| formula | symmetry | system | theory | remark | result |
|---|---|---|---|---|---|
| polar orthorhombic HfO₂ | Pca2₁, orthorhombic | magnesium-on-hafnium substitution adjacent to a scandium-on-hafnium substitution, spin-1/2 center with charge 0 and roughly C1 symmetry | HSE06 | a lower, rearranged state exists; the electron may be partly the host's own | spin population summed over all Hf atoms -0.03 electrons; spin population summed over all Mg atoms 0.00 electrons; spin population summed over all O atoms 1.03 electrons; spin population summed over all Sc atoms 0.00 electrons |
| HfZrO₄ | Pc, monoclinic | manganese-on-hafnium substitution, polar o-phase, layer-ordered Hf/Zr (alternating (001) planes), q = +1, S = 2 state, quasi-C1 symmetry | PBEsol on HSE06 geometries | a state with opposed spins is lower; the ground state is unsure | spin population summed over all Hf atoms 0.00 electrons; spin population summed over all Mn atoms 2.72 electrons; spin population summed over all O atoms 1.25 electrons; spin population summed over all Zr atoms 0.02 electrons |
| beta-Si₃N₄ | - | hafnium-on-silicon substitution adjacent to a hafnium-on-silicon substitution, spin-1/2 center with charge -1 and roughly C1 symmetry | DD-PBE0 on HSE06 geometries | - | spin population summed over all Hf atoms 0.57 electrons; spin population summed over all N atoms 0.29 electrons; spin population summed over all Si atoms 0.14 electrons |
| zircon-type HfSiO₄ | - | vanadium-on-hafnium substitution, 0 charge state, electron spin 1/2, approximately tetragonal (D2d) center | r2SCAN on HSE06 geometries | - | spin population summed over all Hf atoms 0.00 electrons; spin population summed over all O atoms -0.06 electrons; spin population summed over all Si atoms 0.00 electrons; spin population summed over all V atoms 1.05 electrons |